First-principles data

r2SCAN on HSE06 geometries predicts that Ti on Hf's site next to Zr on Hf's site in HfO2 (Pca21) (charge +1, spin 1/2, about C1 symmetry, nucleus: Ti with 7 O at 1.88 to 2.27 Å, part of the defect, 2.15 Å from the atom with the most spin) (remark: not checked against measurements; a lower, rearranged state exists; the electron may be partly the host's own) has a nuclear quadrupole coupling constant C_Q of ⁴⁷Ti of 31.0 MHz. HSE06 gives a molybdenum-on-titanium substitution in rutile TiO₂ (P4₂/mnm, no. 136) (charge +1, spin 1/2, about Cs symmetry, nucleus: Ti with 6 O at 1.94 to 2.01 Å, 3.6 Å from the atom with the most spin, mean of 2 alike) (remark: not checked against measurements; its structure isn't quite that of the measured centre) a nuclear quadrupole coupling constant C_Q of ⁴⁷Ti of -18.7 MHz and a quadrupolar asymmetry parameter η_Q of 0.36.